First-principles data

When Pd4LaBaGeSi3 in #129 is calculated with DFT-r2SCAN, the rigidity modulus is 39 GPa and the tensile modulus is 99 GPa.
When Al2In2PtPd7 in #6 is calculated with r2SCAN+rVV10, the rigidity modulus is 50 GPa and the tensile modulus is 137 GPa.